First-principles data

When CsCl-type LiAu (space group Pm-3m) (+3% biaxial strain in the (111) plane, other dimensions held) is calculated with DFT (r2SCAN) (remark: doubtful), the average nearest-neighbour interatomic distance is 2.667 Å, the shortest Li nearest-neighbour distance is 2.667 Å and the longest Li bond length in the first coordination shell is 2.738 Å.
We ran DFT-PBEsol on lacunar spinel Mo4GaSe8 (+1.6% biaxial strain in the (001) plane, other dimensions held) and found that its average nearest-neighbour interatomic distance is 2.454 Å, its shortest Se nearest-neighbour distance is 2.446 Å and its longest Se bond length in the first coordination shell is 2.743 Å.
We ran DFT-PBEsol on Co1 Fe2 Ni1 (space group #156) (on the lattice of CoPd2Ni) and found that its average nearest-neighbour interatomic distance is 2.562 Å and its ⟨d⟩ from the Fe site to its 12 NNs is 2.638 Å.
When Mn3 O6 Se1 (space group #148) (on the lattice of Mn3TeO6) is calculated with DFT-PBE, the average nearest-neighbour interatomic distance is 2.038 Å and the ⟨d⟩ from the Se site to its 6 NNs is 2.047 Å.